{"formula": "amorphous InGaZnO4 (a-InGaZnO4)", "case": "O atom (bonded to 1 In and 3 Zn at 1.90 to 2.18 Å), non-defective cell, melt-quench realization 8", "xc": "r2SCAN with semicore states", "remark": "such values missed their lab check; a learned potential made the glass", "¹⁷O quadrupolar coupling constant C_Q [MHz]": 0.59}